When a layered hexagonal MgMoN₂(0001) slab (outermost layer half a plane of Mg, subsurface N, from the bulk band edges) is calculated with hybrid DFT (HSE06), the EA is 1.46 eV. When the (10-11) surface of black dioptase (CuSiO3) in R-3 (ending in Cu over 2 O, from the bulk band edges) is calculated with DFT (r2SCAN), the EA is 4.77 eV. When a F₅SrV(001) slab in P2₁/c (outermost layer F, subsurface F and F, from the bulk band edges) is calculated with hybrid DFT (HSE06), the EA is 3.42 eV. When a CuGa₄InSe₈(101) slab in P4̄2m (outermost layer Se, subsurface Se and Ga, from the bulk band edges) is calculated with hybrid DFT (HSE06), the EA is 4.60 eV. We ran hybrid DFT (HSE06) on a BrLi₆O₅P(211) slab in F4̄3m (outermost layer Li₂O₂, subsurface O₂P (out of O₂PBr) and Li, from the bulk band edges) and found that its EA is 0.13 eV. We ran DFT (r2SCAN) on a Mn₃Pr₂S₁₂Sb₄(011̄) slab in P1̄ (outermost layer S, subsurface S, from the bulk band edges) (remark: 4f levels left out) and found that its EA is 3.92 eV. When the (101) surface of Sr2CuO2(CO3) in I4/m (ending in Cu2O2 over O, from the bulk band edges) is calculated with hybrid DFT (HSE06), the EA is 2.43 eV. We ran hybrid DFT (HSE06) on the (010) surface of NiWO4 in P2/c (ending in 2 O over Ni, from the bulk band edges) and found that its EA is 3.60 eV. When a (010) slab of lithium dihydrogen arsenate (LiH₂AsO₄) in Pna2₁ (outermost layer Li, subsurface 2 O, from the bulk band edges) is calculated with hybrid DFT (HSE06), the EA is 2.59 eV. When the (110) surface of antifluorite Rb2O in Fm-3m (ending in Rb2O over Rb2O, from the bulk band edges) is calculated with r2SCAN+rVV10, the EA is 0.52 eV. When an orthorhombic distrontium silicide(101) slab in Pnma (outermost layer Sr, subsurface Si, from the bulk band edges) is calculated with DFT (r2SCAN), the EA is 2.08 eV. We ran DFT (r2SCAN) on the (101) surface of NbP2S8 in P-4n2 (ending in half a plane of S over P, from the bulk band edges) and found that its EA is 4.02 eV. When the (11-20) surface of Sm3MnAlS7 in P63 (ending in Sm over SmS2, from the bulk band edges) is calculated with hybrid DFT (HSE06) (remark: 4f levels left out), the EA is 1.76 eV. When a N₆WZr₃(010) slab in Cmc2₁ (outermost layer 2 N, subsurface N, from the bulk band edges) is calculated with DFT (r2SCAN), the EA is 4.26 eV. When an AlMnS₇Y₃(101̄0) slab in P6₃ (outermost layer half a plane of Mn, subsurface S, from the bulk band edges) is calculated with hybrid DFT (HSE06), the EA is 2.72 eV. We ran DFT (r2SCAN) on a Pd₂S₄U(001) slab in I4₁/a (outermost layer half a plane of Pd, subsurface 2 S, from the bulk band edges) and found that its EA is 5.48 eV. When a Cu₂LuO₄(110) slab in I4₁/a (outermost layer O, subsurface Lu, from the bulk band edges) is calculated with DFT (r2SCAN), the EA is 5.23 eV. When the (010) surface of Au3F8 in P21/c (ending in F over Au, from the bulk band edges) is calculated with hybrid DFT (HSE06), the EA is 6.79 eV. When an Ag₃Ge₃P₆Sn₂(110) slab in I4̄3m (outermost layer Ag₂Sn₂P₂, subsurface 2 Ag, from the bulk band edges) is calculated with hybrid DFT (HSE06), the EA is 4.27 eV. We ran DFT (r2SCAN) on the (10-1) surface of Al8O5(BO4)(BO3)3 in C2/m (ending in 4 O over Al, half a plane of Al2O2B4 and O, from the bulk band edges) and found that its EA is 3.90 eV. We ran hybrid DFT (HSE06) on a Ba₃OSb₂(010) slab in Pbam (outermost layer Ba, subsurface O, from the bulk band edges) and found that its EA is 0.98 eV. When a (213̄0) slab of silica (SiO₂) in P6₃22 (outermost layer O, subsurface Si₂O, O and O, from the bulk band edges) is calculated with hybrid DFT (HSE06), the EA is 3.36 eV. In the lab, SiO2 (amorphous) shows an electron affinity of 0.9 eV (298 K). When an Ag₂S₂Sr(101̄2) slab in P3̄m1 (outermost layer S, subsurface Ag, from the bulk band edges) is calculated with hybrid DFT (HSE06), the EA is 3.52 eV. When a (101̄0) slab of barium hexafluorogermanate (BaGeF₆) in R3̄ (outermost layer F, subsurface F and F, from the bulk band edges) is calculated with hybrid DFT (HSE06), the EA is 2.21 eV. We ran hybrid DFT (HSE06) on the (01-12) surface of MnPSe3 in R-3 (ending in P over 2 Se, from the bulk band edges) and found that its EA is 3.84 eV. We ran hybrid DFT (HSE06) on a FeO₆TaTi(100) slab in P4₂nm (outermost layer 3 O, subsurface FeTiTa, from the bulk band edges) and found that its EA is 5.33 eV. We ran DFT (r2SCAN) on a (001) slab of yttrium tantalate (YTaO₄) in P2₁/c (outermost layer O, subsurface O and YTa, from the bulk band edges) and found that its EA is 3.35 eV. We ran hybrid DFT (HSE06) on an AgCu₂PSe₄(110) slab in I4̄2m (outermost layer AgPSe₂, subsurface Se, from the bulk band edges) and found that its EA is 4.87 eV. When a GeInTe₃(101̄1) slab in P3̄1m (outermost layer Te, subsurface In, from the bulk band edges) is calculated with r2SCAN+rVV10, the EA is 4.71 eV. When a Hf₃O₈Zr(114) slab in I4̄2m (outermost layer half a plane of O, subsurface half a plane of O and 2 Hf, from the bulk band edges) is calculated with DFT (r2SCAN), the EA is 3.29 eV. We ran hybrid DFT (HSE06) on the (010) surface of BaSr3O4 in Cmmm (ending in Sr2O2 over BaSrO2, from the bulk band edges) and found that its EA is 0.36 eV. When a Cd₂Mg₂SeTe₃(101) slab in C2 (outermost layer Cd2Mg2SeTe3, subsurface Cd2Mg2SeTe3, from the bulk band edges) is calculated with r2SCAN+rVV10, the EA is 3.94 eV.